DFT results

Compound & Space group & Case & Functional & Remark & Result \\
\hline
Ba$_2$C$_6$MgN$_6$O$_6$ & R$\bar{3}$ & S dopant on a N site ($\mathrm{S_{N}}$) & r²SCAN with HSE06 band edges & further charges may be stable & (+/0) level relative to the valence band maximum 3.95 eV; (+/0) level's depth below the conduction band minimum 1.74 eV; (0/-) level relative to the valence band maximum 4.96 eV; (0/-) level's depth below the conduction band minimum 0.74 eV \\
I$_4$O$_{12}$Sn & P$\bar{1}$ & O vacancy defect ($\mathrm{Vac_{O}}$), lattice site 2i, frac. coords [0.27, 0.14, 0.55] & hybrid DFT (HSE06) & further charges may be stable & (2+/0) level relative to the valence band maximum 1.79 eV; (2+/0) level's depth below the conduction band minimum 2.42 eV \\
O$_{15}$Pb$_5$Ti$_4$Zr & Cmm2 & interstitial H atom ($\mathrm{H_{i}}$) & r²SCAN with HSE06 band edges & - & (+/-) level relative to the valence band maximum 2.75 eV; (+/-) level's depth below the conduction band minimum 0.46 eV \\
La4SiAs2 & I-42d & (211) surface, ending in half a plane of La over 2 La and SiAs and, on the other side, ending in half a plane of La over 2 La and 2 As & r²SCAN+rVV10 & - & average surface energy 1.14 J/m²; average isotropic surface stress (positive = tensile) 0.7 N/m \\